Relaxed structures from a DFT study of In on Ta's site in Ta2O5 (C2/c)

They can include metastable forms and reference structures, such as a clean host or a free molecule. Learned potentials proposed many of the starting structures, and made any amorphous part.

A periodic cell (InO50Ta19, net moment 2 μB), relaxed in DD-RSH-CAM with forces of up to 0.14 eV/Å left:
70
Lattice="6.4114 -7.3006 0.0282 -7.7548 -2.4335 5.341 -5.068 -7.3006 -5.3974" pbc="T T T"
Ta -0.948 -13.321 -4.133
O -5.527 -6.941 -4.099
Ta -3.655 -10.878 -3.95
In -3.533 -6.136 -3.846
O -1.804 -14.914 -3.354
O -1.773 -10.066 -3.372
O 2.056 -11.841 -2.781
O -4.258 -9.428 -2.819
O -0.794 -12.422 -2.573
O -7.209 -9.976 -2.605
O -0.816 -7.544 -2.594
O -3.274 -11.788 -2.058
O 3.145 -9.392 -2.009
O -3.27 -6.981 -1.89
Ta -7.848 -8.518 -1.484
Ta -1.416 -10.891 -1.436
O -6.072 -7.823 -1.402
Ta -1.435 -6.078 -1.412
Ta -4.232 -13.305 -1.338
O -6.048 -12.764 -1.33
Ta 2.13 -10.951 -1.257
O 0.34 -10.25 -1.305
Ta 2.114 -6.094 -1.28
O 0.351 -5.42 -1.318
Ta -4.295 -8.493 -1.227
O -2.544 -14.305 -0.675
O -8.833 -11.871 -0.726
O -2.445 -9.394 -0.676
O 3.946 -6.961 -0.66
O -2.454 -4.531 -0.67
O -5.002 -14.954 -0.364
O -4.928 -9.999 -0.127
O 1.488 -7.56 -0.114
O -4.927 -5.112 -0.111
O 1.458 -2.702 -0.134
O -7.821 -14.395 0.086
O -1.489 -11.922 0.059
O -7.84 -9.465 0.063
O -1.442 -7.04 0.136
O -1.477 -2.19 0.087
O -10.277 -10.162 0.546
O -3.97 -12.533 0.645
O -3.956 -7.639 0.685
O 2.435 -5.178 0.69
O -3.944 -2.748 0.698
Ta -8.542 -10.948 1.198
Ta -8.534 -6.087 1.232
Ta -2.141 -3.658 1.241
O -6.738 -11.616 1.291
Ta -2.126 -8.524 1.255
O -6.739 -6.732 1.296
Ta -4.97 -10.991 1.412
O -0.338 -9.187 1.356
Ta 1.434 -8.528 1.438
Ta -4.968 -6.072 1.433
O -0.342 -4.283 1.369
O -3.132 -10.056 2.002
O -9.44 -7.576 2.047
O -3.097 -5.205 2.018
O -5.634 -9.49 2.529
O 0.825 -6.986 2.524
O -5.585 -4.618 2.57
O -8.519 -5.067 2.74
O -2.129 -7.564 2.798
O -4.635 -2.081 3.332
O -4.611 -6.985 3.358
Ta -2.797 -10.936 3.928
Ta -2.777 -6.092 3.94
O -1.008 -10.274 4.062
Ta -5.638 -3.61 4.114
